Simulation summary

## ordered Cd0.5Hg0.5Se0.5Te0.5 (R3m), (11-20) surface, 8.9 Å thick layer
PBE+D3 results
remark: doubtful: it includes the strain energy of another functional's geometry
surface formation energy: 0.3 J/m2

## WTiN2 (P-6m2), (11-20) surface, 5.7 Å thick layer
DFT-PBE results
remark: doubtful: it includes the strain energy of another functional's geometry
surface formation energy: 2.9 J/m2

## BiIn2 (P63/mmc), (11-20) surface, 8.3 Å thick layer
DFT-PBE results
surface formation energy: 0.3 J/m2

## rock-salt AlAs (Fm-3m), (001) surface, 13.1 Å thick layer
DFT-PBEsol results
surface formation energy: 0.5 J/m2

## HfLi2F6 (P-31m), (10-10) surface, 12.9 Å thick layer
DFT-PBE results
remark: doubtful: it includes the strain energy of another functional's geometry
surface formation energy: 0.3 J/m2

## GaTlZnO4 (R3m), (11-20) surface, 5.1 Å thick layer
DFT-PBEsol results
surface formation energy: 0.9 J/m2

## fluorite-type AuAl2, (111) surface, 10.4 Å thick layer
DFT (LDA) results
remark: doubtful: it includes the strain energy of another functional's geometry
surface formation energy: 1.3 J/m2

## beta-Sn3N4, (0001) surface, 6.9 Å thick layer
DFT-PBE results
surface formation energy: 1.5 J/m2

## NiPtCo (Imm2), (100) surface, 6.6 Å thick layer
DFT-PBE results
surface formation energy: 2.1 J/m2

## ordered Zr0.5Ti0.5Si2 (Amm2), (010) surface, 3.6 Å thick layer
PET-OMAD-S (machine-learned potential) results
surface formation energy: 2.1 J/m2

## hexagonal Li3Sb (P63/mmc), (0001) surface, 16.7 Å thick layer
RPBE+D3 results
surface formation energy: 0.6 J/m2

## wurtzite GaP (P63mc), (10-10) surface, 13.4 Å film
PET-OMat-S (machine-learned potential) results
surface formation energy: 0.6 J/m2
experimental value: GaP (F-43m): surface energy 2 J/m² (single crystal, (111) face, indentation bend fracture)

## WHfO4 (P4/mmm), (101) surface, 8.7 Å thick layer
DFT-PBE results
surface formation energy: 0.9 J/m2

## InTe (C2/m), (110) surface, 8.3 Å film
r²SCAN+rVV10 results
remark: doubtful: it includes the strain energy of another functional's geometry
surface formation energy: 0.3 J/m2

## 211 MAX phase AlZr2C, (11-20) surface, 4.9 Å thick layer
DFT-PBE results
remark: doubtful: it includes the strain energy of another functional's geometry
surface formation energy: 2.1 J/m2

## sphalerite ZnTe, (110) surface, 10.7 Å thick layer
DFT-PBEsol results
surface formation energy: 0.3 J/m2
experimental value: surface energy 0.56 J/m² ((110) face, fracture energy, fracture experiments)

## cuprite Cu2O, (111) surface, 4.9 Å thick layer
DFT-PBEsol results
surface formation energy: 0.9 J/m2

## wurtzite InP, (10-10) surface, 14.6 Å thick layer
DFT-PBE results
surface formation energy: 0.5 J/m2
experimental value: InP (F-43m): surface energy 0.86 J/m² (single crystal, (110) face, indentation bend fracture)

## ordered Ga0.4Al0.6Sb (R3m), (11-20) surface, 6.6 Å thick layer
DFT-PBE results
surface formation energy: 0.5 J/m2

## Ni2In3 (P-3m1), (0001) surface, 10.7 Å film
DFT-r2SCAN results
remark: doubtful: it includes the strain energy of another functional's geometry
surface formation energy: 1.2 J/m2

## 15R-ZnS (R3m), (11-20) surface, 3.8 Å thick layer
PBE+U results
remark: doubtful: it includes the strain energy of another functional's geometry
surface formation energy: 0.3 J/m2

## Sr2MgWO6 (I4/m), (100) surface, 5.6 Å film
DFT-PBEsol results
surface formation energy: 1.2 J/m2

## ordered Sc0.5Al0.5N (R3m), (11-20) surface, 8.1 Å thick layer
PET-OMat-S (machine-learned potential) results
surface formation energy: 1.4 J/m2

## AuNaTe (P63/mmc), (11-20) surface, 7.1 Å thick layer
MS2 results
remark: doubtful: it includes the strain energy of another functional's geometry
surface formation energy: 0.3 J/m2